PET-OMat-S (machine-learned potential) predicts that MnFeCoNi in Pmm2 has a formation energy of 0.02 eV per atom. r2SCAN meta-GGA gives TiNbO4 (100) in I-4m2 (5.9 Å film) a work function φ of 3.71 eV.